DFT results

1. Zr2TiZn3, (101) slab, thickness ≈ 12 Å, indexed as {310} in the underlying cubic cell, Mg substituted for the outermost Zn: PBEsol spin polarization near the Fermi level -12.82 %, largest atomic spin magnetic moment 0.426 μB
2. MgSc4C2S [P-6m2, No. 187], (11-20) surface, 6.7 Å thick film: HSE06 near-Fermi-level density of states (DOS, window half-width ≈ 0.2 eV) 0.331 states/eV per atom
3. CsCo2S2 [I4/mmm, No. 139], (100) surface, 3.7 Å thick film: PBEsol average nearest-neighbor distance 2.381 angstrom, distance between the top and bottom atomic planes of the slab 2.711 angstrom, smallest interatomic separation 2.087 angstrom
4. Y2IrSi [Amm2, No. 38]: PET-OMat-S (machine-learned potential) Hill shear modulus 29.81 GPa, E_VRH 80.80 GPa, ν_VRH 0.355, vL (polycrystal) 4.209 km s⁻¹, aggregate shear-wave velocity VS 1.994 km s⁻¹, elastic Debye temperature θD 238.2 K
5. Ni8Sn2Sb [Immm, No. 71], (001) surface, 16.4 Å thick film: N12 (remark: doubtful: it includes the strain energy of another functional's geometry) specific surface energy 1.9 J m-2
6. scheelite-type YVO4, substitutional Cu on the vanadium site (Cu_{V}), 1/4 substitution: r2SCAN unit-cell parameter a 5.059 angstrom, length of lattice vector c 11.24 angstrom, doped-site bond distance d_avg, averaged over the 4 nearest neighbours 1.832 angstrom, relative change in mean atomic volume 1.314 %
7. Nb2Pd [I4/mcm, No. 140], (100) surface, 12.6 Å thick film: PBEsol specific surface energy 2.1 J m-2
8. SnGe15 [Amm2, No. 38], neutral Ge vacancy defect (Vac_{Ge}) (site 4 of 11), 32-atom simulation cell, Sn-rich chemical potentials: r2SCAN (remark: doubtful) formation energy 2.7 eV
9. NaHgSe [C2/m, No. 12], neutral Xe in an interstitial position (Xe_{i}), relative to the pure elements, supercell of 24 atoms: r2SCAN (remark: doubtful: the cell, or its vacuum, may be too small for this result) formation energy 1.4 eV
10. La2Ir [P-3m1], (10-10) surface, 7.3 Å film: MGGAC calculated band-gap energy 0.0 eV
11. CaRuCuSi2 [I-4m2, No. 119], (100) surface, 8.0 Å thick film: r2SCAN+SOC work function φ 3.9 eV
12. HfO2 [Pbcn, No. 60], (010) surface, 11.4 Å thick film: LDA ionisation energy 7.1 eV
13. 1T-TaS2 [P-3m1], Mo substituting for Ta, 1 in 9: LDA (remark: doubtful: a reported test of magnetic order or of stability may not show what is said of it) near-Fermi-level density of states (DOS, window half-width ≈ 0.4 eV) 0.341 states/eV per atom
14. YFePdSi2 [I-4m2, No. 119], (100) surface, 5.9 Å thick film: PBEsol+SOC (remark: doubtful) near-Fermi-level density of states (DOS, window half-width ≈ 0.2 eV) 0.871 states/eV per atom, largest atomic spin magnetic moment 1.712 μB, largest orbital moment magnitude on any atom 0.057 μB
15. Ta3Al2C [P4132, No. 213], (001) surface, 3.5 Å thick film: WC work function φ 4.0 eV
16. ThSe2Cl2 [C2/m, No. 12], ultrathin sheet, 1-layer-thick film: HSE06+D3(BJ) calculated band-gap energy 2.9 eV